Simulation summary

1. MgPb3Se2Te2 (space group R3m), -2% biaxial strain in the (10-10) plane: GGA-PBEsol electron effective mass 0.19 electron masses
2. C₄H₄As₈ (space group No. 14): r2SCAN+D3(BJ) volume 17.9 Å³ per atom
3. CaFe₂O₅Y (space group No. 123): GGA-PBEsol elastic constant C13 61.52 GPa, elastic constant C33 147.1 GPa, elastic constant C44 44.72 GPa, largest spin moment on one atom 2.682 μB, Poisson's ratio (Hill average) 0.289, longitudinal speed of sound in a polycrystal 6.364 km/s
4. HfO2 (space group P42/nmc), +0.8% uniaxial strain along [110]: r²SCAN calculated smallest direct gap 5.321 eV; vs observed: unstrained HfO2 (phase not stated): smallest direct gap 5.9 eV
5. CaGaPbPt₂ (space group No. 129), ε_biax = -0.8% in the (001) plane: GGA-PBEsol (remark: doubtful) energy relative to the unstrained cell 0.710 meV/atom
6. AlNi₄Ti₂Zn (space group No. 164): GGA-PBEsol bulk modulus 170 GPa
7. Ga₂In₄LaPt (space group No. 123), ε_biax = -3% in the (001) plane: r²SCAN strain normal to the (001) plane 3.139 %
8. InLuSe₂ (space group No. 166): PBEsol+SOC calculated band gap 0.29 eV